Calculated properties

HSE12 gives GaZnY (space group P6<sub>3</sub>mc, hexagonal) (at 4 GPa) a V/N of 19.3 Å3/atom.